| Formula | Symmetry | Case | Method | Remark | Result |
|---|---|---|---|---|---|
| TaRu2Ge | - | (100) film, about 8 Å thick (on the ordered crystal's own axes), with Os for the outermost Ru | HSE | - | theoretical bandgap 0.00 eV |
| hexagonal TlCoCl3 (thallium cobalt chloride) | P63/mmc | neutral Tl-on-Co antisite defect (Tl_Co), 30-atom cell | HSE | doubtful | theoretical maximum gap around the Fermi energy 1.884 eV |
| monoclinic ScPd6Ga2 intermetallic | C2/m | (100) surface, 7.6 Å film | r²SCAN | - | mean NN distance 2.561 Å; vertical distance between the film's topmost and bottommost nuclei 6.609 Å; smallest interatomic separation 2.533 Å |
| cubic ZrCo5 intermetallic | F-43m | Co-site Ni (Ni_Co) (16-fold site), 1 in 20 | GGA-PBEsol | - | substitution energy -0.10 eV |